First-principles data

| compound | symmetry | system | theory | remark | result |
|---|---|---|---|---|---|
| ZnGaInO4 | P2/m | N at an interstitial site, Ga/Zn order: rows, defect charge: 0, electron spin S: 1/2, approx. point group: Cs | HSE | - | total spin population on the Ga atoms 0.00 electrons; total spin population on the In atoms 0.01 electrons; total spin population on the N atoms 0.75 electrons; total spin population on the O atoms 0.23 electrons; total spin population on the Zn atoms 0.00 electrons |
| CdF2 (111) | - | reaction CdH* + F* → Cd vacancy + CdHF(g) at a top Cd atom (originally bonded to 7 F), cell area 1.50 nm² | rev-vdW-DF2//r2SCAN+rVV10 | not checked against measurements; a state may be metastable | etch product desorption energy 2.47 eV |
| amorphous In2O3 | - | O atom (bonded to 4 In; 2.83 Å from the defect) at an O vacancy holding one H (charge +1; as H on metal; the missing O was bonded to 4 In; nearest metals In at 2.1 Å, In at 2.1 Å, In at 2.4 Å, In at 2.5 Å and In at 3.5 Å) | LAK on r2SCAN geometries | such values missed their lab check; a learned potential made the glass | ¹⁷O C_Q 1.22 MHz |
| AlTi2C | P63/mmc | Ir_i diffusion | optB86b-vdW on r2SCAN geometries | not checked against measurements | migration energy in the (001) plane 0.65 eV; upper limit on the migration energy for diffusion in all three dimensions 7.28 eV; formation energy of the highest transition state for Ir migration, referenced to bulk Ir 0.36 eV |
| amorphous In-Ga-Zn-O (In:Ga:Zn = 3:1:1) | - | O atom (neighbours In at 2.05 Å (which has 6 O), In at 2.05 Å (6 O), In at 2.11 Å (6 O)), quenched structure 7, no defects | HSE06 ΔSCF on r2SCAN geometries | not checked against measurements; a learned potential made the glass | O 1s core-level shift (CLS) from the mean O binding energy in the pristine film -0.21 eV |
| EtSH adsorbed on GaN(0001), with three Cl for every four top Ga atoms | - | coverage 0.95 per nm², intact | r2SCAN+rVV10 | the slab has an unscreened polarization field | shortest non-bonded adsorbate S to surface Cl distance 3.52 Å |
| zinc-blende InP | - | Sn replacing In complexed with an In-site vacancy, lowest-energy configuration for each charge state | DD-r2SCAN | - | defect relaxation volume in charge state -1 at EF = E_VBM -16.1 Å³; relaxation volume of the defect with charge -1, electron chemical potential at the CBM -30.2 Å³; lowest (most negative or least positive) strain derivative of the formation energy among defect orientations, (001) biaxial tension, charge state -1, Fermi level at the valence band maximum 47 meV/%; (dE_f/dε_∥)_max over orientations, (001) biaxial strain, tension positive, q = -1, EF = E_VBM 74 meV/%; dE_f/dε for uniaxial stress ∥ [110] (ε > 0 in tension, q = -1, EF = E_VBM, min. over orientations) 18 meV/%; upper limit over orientations of the formation energy vs. tensile strain slope, uniaxial stress along [110], charge -1, Fermi energy at the valence band edge 51 meV/% |
| reaction 1/2 [RhCl(CO)2]2(g) + 1/2 SiH4(g) → Rh(s) + 1/2 SiCl2(g) + 2 CO(g) + H2(g) | - | - | r2SCAN+rVV10//rev-vdW-DF2 | this method missed its lab check, putting depositions too far uphill | reaction Gibbs energy at 200 °C with all gaseous species at partial pressures of 1 bar 0.05 eV; reaction Gibbs energy at 300 °C with all gaseous species at partial pressures of 1 bar -0.29 eV |
| the aqueous cleavage of the P-O bond of PO(OH)2-OPO(OH)2 (a cluster model of phosphosilicate glass) by HF | - | 3 further explicit waters, etchant at 1 mol/L, an alternative to the lowest path found, associative path | ωB97M-V/C-PCM//B3LYP-D4 | this method missed its lab check; rough, as a constrained structure stands in for a saddle | largest free energy barrier at 25 °C measured from the reactants or any preceding minimum 91.3 kJ/mol |
| layered hexagonal (held flat) ZnO with Al on 4.17% of the cation sites and compensating vacancies on 2.08% of the cation sites | - | stress-free, one quasi-random Zn45Al2O48 cell | HSE06 on r2SCAN+rVV10 geometries | not checked against measurements | total energy difference with respect to the wurtzite phase 115.7 meV per formula unit |
| adsorbed NO on clean Cu2O(111) | - | adsorbed as the whole molecule, 0.81 per square nanometre | r2SCAN+rVV10 | distant slab atoms move, so it may depend on the cell's size; the surface is metastable, as it has a lower form | d_min(N_ads-Cu_surf) 1.79 Å; largest change in nitrogen-oxygen bond length on adsorption 0.020 Å |
| gas-phase reaction Ir(iPr-amd)(CO)2 → Ir(iPr-amd)(CO) + CO | - | iPr-amd: N,N'-diisopropylacetamidinato | a collision-limit estimate on ωB97M-V//PBE0-D3(BJ) | not checked against measurements | log10 k∞ (s⁻¹), upper bound, 400 °C -2.2 |